Within PET-MAD-S 1.6 (machine-learned potential), TaAsP [P2/c, #13] (+1.6% strain along [010], no Poisson relaxation) is found to have a strain energy of 2.572 meV atom⁻¹ and a longitudinal stress in uniaxial tension (+) or compression (−) of 2.956 GPa.

AgSbTe2 [Cmmm] was studied in PBEsol, where its ρ equals 7.539 g/cc, its avg. NN distance r_NN equals 2.934 Å, its unit cell dimension a equals 5.975 Å, its b-axis length equals 8.370 Å, its c equals 4.271 Å and its closest interatomic contact involving silver equals 2.917 Å. In experiments on AgSbTe2 (Fm-3m), the density is 7.12 g/cm³ (composition may be Ag19Sb29Te52).

Within MACE-MPA-0 (machine-learned potential), Y5O7 [C2/m, #12] is found to have a softest optical mode frequency at q = 0 (negative if unstable) of 54.81 cm^-1.

Within PBEsol, MgSb4O8 [P-1, #2] is found to have a hole effective mass (harmonic mean over directions) of 1.491 m0 and a median ħω of optical transitions of 5.059 eV.

Within LDA, Sc5SiTe4 [I4/m, #87] (remark: doubtful: it includes the strain energy of another functional's geometry) is found to have an enthalpy of formation of -1.14 eV per atom.

B6Bi [R-3m] was studied in PBEsol, where its single-crystal elastic constant C13 equals 42.21 GPa, its single-crystal elastic constant C33 equals 301.3 GPa, its single-crystal elastic constant C44 equals 118.3 GPa, its ν_H equals 0.185, its polycrystalline longitudinal sound velocity equals 7.196 km s⁻¹ and its polycrystalline transverse sound velocity equals 4.474 km s⁻¹.

In5Ga2Sb7 [R3m] was studied in AM05 (remark: doubtful: it includes the strain energy of another functional's geometry), where its enthalpy of formation equals -0.09 eV per atom.

Ag2TeS [Cmc21, #36] was studied in HSEsol, where its density of electronic states g(E) within roughly 0.2 eV on either side of the Fermi level equals 0.063 states/eV per atom.

Within GW (G₀W₀@r²SCAN), K2TeBrCl5 [I4mm, #107] is found to have a calculated lowest direct band-gap energy E_dir of 4.327 eV.

Within r2SCAN, Ag4SiGeS6 [Cm] (at 2 GPa) is found to have an atomic volume of 20.9 Å³/atom.

Within r2SCAN, HfTi3C3Si [R3m] is found to have an enthalpy of formation of -0.94 eV per atom.

Pd3PtCu4 [P4/mmm, #123] (P4/mmm ordering, 33% unlike pairs) was studied in r2SCAN, where its density of electronic states g(E) within roughly 0.4 eV on either side of the Fermi level equals 1.067 states/eV per atom and its relative energy vs. Im-3m ordering equals 5.461 meV atom⁻¹.